With GGA-PBEsol, we obtain for CsAgF4 [P4/mmm] (on the lattice of CsCuF4) a density of states within about 0.2 eV of the Fermi energy of 0.205 states/eV per atom.
With WC, we obtain for MgTi<sub>2</sub>N [C2/m, monoclinic] a density of states within about 0.2 eV of the Fermi energy of 0.770 states/eV per atom and an average Fermi velocity of 2.337 10⁵ m/s.
Calculations on Mo<sub>2</sub>TiS<sub>6</sub> [P-31m, trigonal] (on the lattice of Hf2TiS6) with r²SCAN+rVV10 yield a density of states within about 0.2 eV of the Fermi energy of 0.481 states/eV per atom, a spin polarization near the Fermi level of 98.59 % and a maximum local spin moment of 1.682 μB.
With GGA-PBEsol, we obtain for CoRhAl [F-43m, cubic] a density of states within about 0.2 eV of the Fermi energy of 0.873 states/eV per atom, an average Fermi velocity of 3.040 10⁵ m/s, a spin polarization near the Fermi level of -60.47 % and a maximum local spin moment of 1.708 μB.